DFT results

- bare m-HfO2(-111) surface, surface O atom (bonded to 3 Hf, and to Hf of the adsorbate; 0.4 Å below the adsorbate-free surface's top heavy atom; one of 2 alike) beside the adsorbed product of the step HfCp(NMe2)3 → Hf(C5H5)(NMe2)2* + NMe2*, surface coverage 0.76 nm⁻²: r2SCAN+rVV10 (remark: the product may have lower forms) minimum bond distance r_min(O–Hf) 2.20 Å, longest O–Hf bond 2.37 Å, r(O_surf–Hf_ads) 2.29 Å